Q: What does r2SCAN+D3(BJ) give for Bi2SeSCl2 [Pmc2_1, No. 26]?
A: The ΔHf is -0.81 eV/atom.

Q: What does rev-vdW-DF2 give for the (100) surface of LaCuIrGe2 [I-4m2] (4.2 Å film)?
A: The D(E) averaged from about 0.2 eV below to about 0.2 eV above EF is 0.664 states/eV per atom.

Q: What does optB88-vdW give for SrMg2Zn2 [I4/mmm, No. 139] (remark: doubtful: it includes the strain energy of another functional's geometry)?
A: The ΔHf is -0.24 eV/atom.

Q: What does DFT-HSE06 give for a chlorine-on-fluorine substitution (ClF) (site 3 of 3) in UOF4 (uranium tetrafluoride oxide) [R3m, No. 160] (1 in 24)?
A: The theoretical largest spacing between adjacent energy levels near the Fermi level is 3.745 eV and the theoretical E_LUMO − E_HOMO is 3.745 eV.

Task: estimate the DFT-r2SCAN result for a ruthenium-on-rhodium substitution (RuRh) (site 1 of 2) in IrRh3 [I4/mmm, No. 139] (1 in 24).
Answer: lattice parameter along the a axis 3.807 Å, cell parameter along the c axis 7.625 Å, average bond length at the dopant site (12 nearest neighbors) 2.682 Å and relative change in volume per atom -0.041 %

Q: What does DFT-PBEsol give for Ca2AsH [P4/nmm, No. 129]?
A: The mean atomic volume is 19.3 Å³/atom.

Task: estimate the DFT-PBEsol result for the (110) face of chalcopyrite copper gallium ditelluride [I-42d, No. 122] (4.2 Å film).
Answer: E_surf 0.35 J m-2

Task: estimate the BEEF-vdW result for a gallium-on-aluminum substitution (GaAl) (next to 12 Ti) in Ti8Al3 [C2/m, No. 12] (1 in 9).
Answer: D(E) averaged from about 0.4 eV below to about 0.4 eV above EF 1.106 states/eV per atom

Task: estimate the TM result for a cobalt-on-ruthenium substitution (CoRu) in MgRuAs [P4/nmm, No. 129] (1 in 8).
Answer: D(E) averaged from about 0.4 eV below to about 0.4 eV above EF 0.510 states/eV per atom

Q: What does DFT-r2SCAN give for a silicon-on-arsenic substitution (SiAs) in CsH6AsC2Se2 [C2/c, No. 15] (1 in 4)?
A: The total spin moment per cell is 1 μB and the largest local spin magnetic moment μ_spin is 0.273 μB.

Task: estimate the DFT-r2SCAN result for the (001) face of HfVGe [P4/nmm, No. 129] (21.6 Å film).
Answer: average distance from each atom to its closest neighbor 2.625 Å, slab thickness between the outermost nuclei 19.22 Å and shortest interatomic distance 2.576 Å

Task: estimate the PET-OMAD-S (machine-learned potential) result for Ca2Mg5Y [I4/mmm, No. 139].
Answer: mean atomic volume 26.9 Å³/atom

Q: What does rMS-RPBEl give for a nickel-on-palladium substitution (NiPd) (12-fold site) in YPd5Si [P4/mmm, No. 123] (1 in 20)?
A: The D(E) averaged from about 0.4 eV below to about 0.4 eV above EF is 0.209 states/eV per atom.

Q: What does DFT-PBEsol give for RbLi2F3 [I4/mmm, No. 139]?
A: The isotropic shear modulus μ (Hill approximation) is 17.75 GPa, the modulus of elasticity (Hill average) is 47.52 GPa, the elastic constant C11 is 76.58 GPa, the elastic constant C12 is 73.81 GPa and the elastic constant C13 is 15.42 GPa.

Task: estimate the DFT-PBEsol result for a neutral copper monovacancy (VCu) (next to 4 Co and 8 Cu) in RuCo6Cu5 [Pm, No. 6] (48-atom cell).
Answer: D(E) averaged from about 0.4 eV below to about 0.4 eV above EF 1.022 states/eV per atom, near-EF spin polarization -46.84 %, total spin moment per cell 38.91 μB and largest local spin magnetic moment μ_spin 1.706 μB

Task: estimate the DFT-HSE06 result for Hf3Zr2MnGaSb2 [Amm2, No. 38].
Answer: mean atomic volume 21.5 Å³/atom

Q: What does DFT-PBEsol give for a neutral magnesium-on-gallium antisite defect (MgGa) in Mg2Ga3AlO8 [R3m, No. 160] (28-atom cell, from the pure elements)?
A: The energy of formation is 0.67 eV.

Q: What does r2SCAN+rVV10 give for a sheet of GeO [Imm2] (4 layers)?
A: The hole effective mass (harmonic mean over directions) is 2.931 m_e.

Q: What does DFT-PBEsol give for Sc3Ni3Li2ZnAl3 [Imm2, No. 44]?
A: The longitudinal acoustic velocity (polycrystalline average) is 6.198 km s⁻¹, the vt (polycrystal) is 3.457 km s⁻¹ and the elastic Debye temperature θD is 472.1 K.

Task: estimate the rVV10 result for a 2D sheet of CaTlI3 [P2_1/m, No. 11] (1 layer).
Answer: E_vac − E_CBM 2.92 eV

Task: estimate the PET-OMat-S (machine-learned potential) result for CaHf2Ir2 [I4/mmm, No. 139].
Answer: minimum optical phonon frequency ω_min at the Γ point (imaginary modes negative) 105.4 cm-1

Task: estimate the r2SCAN-L result for Mg3CuAl3Ge2 [P-62m, No. 189] (remark: doubtful: it includes the strain energy of another functional's geometry).
Answer: ΔHf -0.17 eV/atom

Q: What does optPBE-vdW give for AuCu5Sn4 [P1]?
A: The D(E) averaged from about 0.4 eV below to about 0.4 eV above EF is 0.316 states/eV per atom.

Task: estimate the DFT-r2SCAN result for the (100) face of VPt4 [I4/m, No. 87] (9.2 Å film).
Answer: E_surf 2.41 J m-2